Simulation summary

At the r²SCAN level, the Ia-3 phase of In$_2$O$_3$ with zirconium incorporated at 1.56% of its indium sites (4.8×10²⁰ dopants per cm³) (neutral impurity under periodic boundary conditions, site surrounded by 6 O, site-symmetry group 2, cell held at the undoped r2SCAN lattice, without spin-orbit coupling) (remark: not checked against measurements; another form is close in energy, and other methods may prefer it) shows a shift of the valence band maximum on doping, referenced to the host atomic cores of -0.024 eV, a spectral weight retained by the valence band edge of 96 %, a Zr-projected weight of the valence-band edge of 0.0 %, a shift of the conduction band minimum on doping, referenced to the host atomic cores of 0.023 eV, a CBM spectral weight of 99 % and a fraction of the conduction band edge state on zirconium of 0.3 %.
According to TASK on r2SCAN geometries, Cd-doped GaAlAs$_2$ (P-4m2, 6.25% of Al sites substituted, 6.8×10²⁰ cm⁻³) (ordered alloy, periodic dopants in charge state q = 0, undoped lattice parameters from r2SCAN, w/o SOC) (remark: not checked against measurements) has a shift of the valence band maximum on doping, referenced to the host atomic cores of 0.132 eV, a spectral weight retained by the valence band edge of 89 %, a Cd-projected weight of the valence-band edge of 3.8 %, a shift of the conduction band minimum on doping, referenced to the host atomic cores of 0.042 eV, a CBM spectral weight of 98 % and a fraction of the conduction band edge state on cadmium of 0.2 %.
According to LAK on r2SCAN geometries, Ge_Zn-doped MgZnO$_2$ (Pmc2_1, 3.12% of Zn sites, 6.6×10^20 cm^-3) (ordered alloy host, neutral dopants in a periodic supercell, lattice fixed at undoped r2SCAN values, C$_s$ site, without spin-orbit coupling) (remark: not checked against measurements; another form is close in energy, and other methods may prefer it) has a shift of the valence band maximum on doping, referenced to the host atomic cores of -0.002 eV, a spectral weight retained by the valence band edge of 91 % and a Ge-projected weight of the valence-band edge of 0.0 %.
According to TASK on r2SCAN geometries, Si-doped diamond (Fd-3m) with [Si] = 2.8×10²¹ cm⁻³ (1.56 at.% on C sites) (without spin-orbit coupling, periodic arrangement of neutral dopant atoms, undoped bulk r2SCAN cell dimensions) (remark: not checked against measurements) has a shift of the valence band maximum on doping, referenced to the host atomic cores of 0.125 eV, a spectral weight retained by the valence band edge of 95 %, a Si-projected weight of the valence-band edge of 3.1 %, a shift of the conduction band minimum on doping, referenced to the host atomic cores of -0.029 eV, a CBM spectral weight of 97 % and a fraction of the conduction band edge state on silicon of 3.6 %.
At the TASK on r2SCAN geometries level, cubic SrTiO$_3$ (Pm-3m) doped with Cl on 2.08% of the O sites (1.0×10²¹ cm⁻³) (without spin-orbit coupling, periodic arrangement of neutral dopant atoms, undoped bulk r2SCAN cell dimensions) (remark: not checked against measurements; forms that distort the whole host were lower) shows a shift of the valence band maximum on doping, referenced to the host atomic cores of -0.052 eV, a spectral weight retained by the valence band edge of 96 %, a Cl-projected weight of the valence-band edge of 1.1 %, a shift of the conduction band minimum on doping, referenced to the host atomic cores of 0.069 eV, a CBM spectral weight of 96 % and a fraction of the conduction band edge state on chlorine of 0.2 %.
At the TASK on r2SCAN+rVV10 geometries level, substitutionally Br-doped HfS$_2$ (P-3m1, 1.04% of S sites, 3.1×10²⁰ cm⁻³) (bulk layered structure, periodically repeated neutral impurities, r2SCAN+rVV10 lattice of the pure host, spin-orbit coupling not included) (remark: not checked against measurements) shows a shift of the valence band maximum on doping, referenced to the host atomic cores of -0.025 eV, a spectral weight retained by the valence band edge of 98 %, a Br-projected weight of the valence-band edge of 0.4 %, a shift of the conduction band minimum on doping, referenced to the host atomic cores of -0.035 eV, a CBM spectral weight of 81 % and a fraction of the conduction band edge state on bromine of 0.1 %.
At the HSE06 on r2SCAN geometries level, cubic SrTiO$_3$ (Pm-3m) doped with La on 6.25% of the Sr sites (1.0×10²¹ cm⁻³) (without spin-orbit coupling, periodic arrangement of neutral dopant atoms, undoped bulk r2SCAN cell dimensions) (remark: not checked against measurements; forms that distort the whole host were lower) shows a shift of the valence band maximum on doping, referenced to the host atomic cores of -0.062 eV, a spectral weight retained by the valence band edge of 99 %, a La-projected weight of the valence-band edge of 0.2 %, a shift of the conduction band minimum on doping, referenced to the host atomic cores of 0.020 eV, a CBM spectral weight of 100 % and a fraction of the conduction band edge state on lanthanum of 0.3 %.
At the LAK on r2SCAN geometries level, In$_2$O$_3$ (space group Ia-3) with 6.25% of the In atoms replaced by Se (1.9×10²¹ cm⁻³) (neutral impurity under periodic boundary conditions, site surrounded by 6 O, site-symmetry group 1, cell held at the undoped r2SCAN lattice, without spin-orbit coupling) (remark: not checked against measurements; another form is close in energy, and other methods may prefer it) shows a shift of the valence band maximum on doping, referenced to the host atomic cores of -0.045 eV, a spectral weight retained by the valence band edge of 73 %, a Se-projected weight of the valence-band edge of 0.3 %, a shift of the conduction band minimum on doping, referenced to the host atomic cores of 0.330 eV, a CBM spectral weight of 69 % and a fraction of the conduction band edge state on selenium of 6.0 %.
At the HSE06 on r2SCAN geometries level, heavily O-doped 4H-SiC (P6_3mc) with 2.78% substitution on the Si sublattice (1.3×10²¹ cm⁻³) (periodic dopant array (neutral), hexagonal site, first shell 4 C, lattice not relaxed for doping (undoped r2SCAN), Cs point group at the site, without SOC) (remark: not checked against measurements; another form is close in energy, and other methods may prefer it) shows a shift of the valence band maximum on doping, referenced to the host atomic cores of 0.036 eV, a spectral weight retained by the valence band edge of 85 %, an O-projected weight of the valence-band edge of 5.9 %, a minority-minus-majority spin splitting of the valence band maximum (VBM) of 0.050 eV, a shift of the conduction band minimum on doping, referenced to the host atomic cores of 0.193 eV and a CBM spectral weight of 94 %.
At the r²SCAN level, GaN in the P63mc structure containing 6.1×10²⁰ lead impurities per cubic centimeter on 1.39% of the gallium lattice positions (without spin-orbit coupling, periodic arrangement of neutral dopant atoms, undoped bulk r2SCAN cell dimensions) (remark: not checked against measurements; its carriers are neither clearly free nor bound) shows a shift of the valence band maximum on doping, referenced to the host atomic cores of -0.002 eV, a spectral weight retained by the valence band edge of 98 %, a Pb-projected weight of the valence-band edge of 0.3 % and a minority-minus-majority spin splitting of the valence band maximum (VBM) of 0.017 eV.
At the LAK on r2SCAN geometries level, GaSb (F-43m) with Mg replacing 1.56% of the Ga atoms (2.7×10²⁰ cm⁻³) (ordered neutral dopants, r2SCAN+rVV10 lattice parameters of the pristine host, spin-orbit coupling neglected) (remark: not checked against measurements) shows a shift of the valence band maximum on doping, referenced to the host atomic cores of 0.035 eV, a spectral weight retained by the valence band edge of 98 %, a Mg-projected weight of the valence-band edge of 0.2 %, a shift of the conduction band minimum on doping, referenced to the host atomic cores of 0.032 eV, a CBM spectral weight of 96 % and a fraction of the conduction band edge state on magnesium of 0.0 %.
According to TASK on r2SCAN+rVV10 geometries, 2H-MoSe$_2$ (P63/mmc) with a substitutional Os_Mo density of 6.7×10²⁰ cm⁻³ (4.17% of the Mo sublattice) (3D bulk layered phase, charge-neutral ordered dopants, undoped r2SCAN+rVV10 cell, mm2 dopant site, no spin-orbit) (remark: not checked against measurements; another form is close in energy, and other methods may prefer it) has a shift of the valence band maximum on doping, referenced to the host atomic cores of -0.062 eV, a spectral weight retained by the valence band edge of 91 %, an Os-projected weight of the valence-band edge of 4.6 %, a shift of the conduction band minimum on doping, referenced to the host atomic cores of 0.007 eV, a CBM spectral weight of 57 % and a fraction of the conduction band edge state on osmium of 0.7 %.
At the r²SCAN level, InSb (F-43m) with O replacing 3.12% of the Sb atoms (4.5×10²⁰ cm⁻³) (ordered neutral dopants, r2SCAN+rVV10 lattice parameters of the pristine host, spin-orbit coupling neglected) (remark: not checked against measurements; its carriers are neither clearly free nor bound) shows a shift of the valence band maximum on doping, referenced to the host atomic cores of -0.075 eV, a spectral weight retained by the valence band edge of 88 % and an O-projected weight of the valence-band edge of 1.0 %.
At the LAK on r2SCAN geometries level, AlAs (F-43m) with O on 3.12% of the As sites (6.8×10²⁰ cm⁻³) (periodic array of neutral dopants, at the undoped r2SCAN lattice, site symmetry 3m, no spin-orbit coupling) (remark: not checked against measurements) shows a shift of the valence band maximum on doping, referenced to the host atomic cores of -0.025 eV, a spectral weight retained by the valence band edge of 89 %, an O-projected weight of the valence-band edge of 0.6 %, a minority-minus-majority spin splitting of the valence band maximum (VBM) of 0.012 eV, a shift of the conduction band minimum on doping, referenced to the host atomic cores of 0.051 eV and a CBM spectral weight of 89 %.
According to r²SCAN, AlP (F-43m) with Zn on 3.12% of the Al sites (7.6×10²⁰ cm⁻³) (periodic array of neutral dopants, at the undoped r2SCAN lattice, no spin-orbit coupling) (remark: not checked against measurements) has a shift of the valence band maximum on doping, referenced to the host atomic cores of 0.124 eV, a spectral weight retained by the valence band edge of 90 %, a Zn-projected weight of the valence-band edge of 4.0 %, a shift of the conduction band minimum on doping, referenced to the host atomic cores of 0.070 eV, a CBM spectral weight of 99 % and a fraction of the conduction band edge state on zinc of 1.2 %.
According to TASK on r2SCAN geometries, ZnSe (F-43m) with N replacing 1.56% of the Se atoms (3.4×10²⁰ cm⁻³) (without spin-orbit coupling, periodic arrangement of neutral dopant atoms, undoped bulk r2SCAN cell dimensions) (remark: not checked against measurements) has a shift of the valence band maximum on doping, referenced to the host atomic cores of 0.014 eV, a spectral weight retained by the valence band edge of 97 %, a N-projected weight of the valence-band edge of 2.2 %, a shift of the conduction band minimum on doping, referenced to the host atomic cores of -0.088 eV, a CBM spectral weight of 95 % and a fraction of the conduction band edge state on nitrogen of 1.8 %.